Simulation summary

At the PBE level, half-Heusler DyPtBi (+0.5% biaxial strain in the (001) plane) (remark: doubtful: the cells may be in different spin or electronic states, so their differences needn't come from the stated change) shows an ε⊥ (normal to the (001) plane) of -0.476 %. At the PBE level, RuCo4Si10 in I4/mmm, No. 139 (+1% biaxial strain in the (001) plane) shows an ε⊥ (normal to the (001) plane) of -1.365 %. According to PBE+D3(BJ), ordered BiSbS1.5Te1.5 in R3m, No. 160 (+3% biaxial strain in the (001) plane) has an ε⊥ (normal to the (001) plane) of -3.425 %. At the PBEsol level, AuCu I (+0.5% biaxial strain in the (001) plane) shows an ε⊥ (normal to the (001) plane) of -0.733 %. At the r2SCAN level, KGaSe2 in I-42d, No. 122 (+0.8% biaxial strain in the (001) plane) shows an ε⊥ (normal to the (001) plane) of -1.214 %. According to PBEsol, MgZn2O3 in I-4m2 (+1.2% biaxial strain in the (001) plane) has an ε⊥ (normal to the (001) plane) of -1.927 %. According to LDA, HfSiO4 in I-4m2 (+0.75% biaxial strain in the (001) plane) has an ε⊥ (normal to the (001) plane) of -0.710 %. According to PBEsol, ordered Sr0.5Ca0.5TiO3 in I-42m, No. 121 (-4.5% biaxial strain in the (001) plane) has an ε⊥ (normal to the (001) plane) of 3.491 %. At the PBEsol level, ordered In0.5Ga0.5P0.5As0.5 in P-4m2, No. 115 (-0.75% biaxial strain in the (001) plane) shows an ε⊥ (normal to the (001) plane) of 0.742 %. At the PBE+D3(BJ) level, WSe3 (tungsten triselenide) in P-421m, No. 113 (-1.6% biaxial strain in the (001) plane) shows an ε⊥ (normal to the (001) plane) of 0.585 %. According to PBE, tetragonal diiron arsenide in P4/nmm, No. 129 (+0.75% biaxial strain in the (001) plane) has an ε⊥ (normal to the (001) plane) of -0.589 %. According to PBEsol, Cu3In2GaSe6 in P-4m2, No. 115 (-1% biaxial strain in the (001) plane) has an ε⊥ (normal to the (001) plane) of 1.282 %. According to PBEsol, Cu2TlSe2O10 in C2/m, No. 12 (-3% biaxial strain in the (001) plane) (remark: doubtful) has an ε⊥ (normal to the (001) plane) of 3.656 %. At the PBE level, ordered Ge0.5Si0.5O2 in I-4, No. 82 (+2.25% biaxial strain in the (001) plane) shows an ε⊥ (normal to the (001) plane) of -1.493 %. At the PBE level, Ga4SbAs2P in P-42m (+1% biaxial strain in the (001) plane) shows an ε⊥ (normal to the (001) plane) of -0.851 %. According to PBE, ordered W0.5Mo0.5O3 in P4/n, No. 85 (+1% biaxial strain in the (001) plane) has an ε⊥ (normal to the (001) plane) of -0.347 %.